Task: estimate the r²SCAN+rVV10 result for the AgReTe$_4$(010) surface (space group No. 14).
Answer: vacuum work function 4.71 eV

Q: What does r2SCAN give for CuTiVO$_6$ (space group No. 4)?
A: The formation enthalpy is -2.16 eV atom⁻¹.

Q: What does HSE06 give for monoclinic Sc$_2$O$_3$?
A: The magnetic moment per atom is 0.00 μ_B/atom.

Task: estimate the r²SCAN+U+rVV10 result for CrVO$_5$ (space group No. 11).
Answer: shear modulus μ 61 GPa and elastic modulus 149 GPa

Task: estimate the HSE06 result for Hg$_2$ZnS$_3$ (space group No. 36).
Answer: calculated smallest direct gap 1.29 eV

Task: estimate the a search for surface states (r²SCAN) result for AlSiCN (space group No. 31) (remark: may differ on a face or cut of like energy).
Answer: calculated energy range of the band gap covered by surface states 0.00 eV, calculated extent of occupied surface states into the band gap 0.00 eV and calculated band gap narrowing due to unoccupied surface states 0.00 eV

Task: estimate the r2SCAN result for ScNi$_6$Si$_4$ (space group No. 187).
Answer: compression modulus 192 GPa

Task: estimate the r²SCAN+rVV10 result for Li7Ag2As3 (space group Cc).
Answer: formation enthalpy -0.60 eV atom⁻¹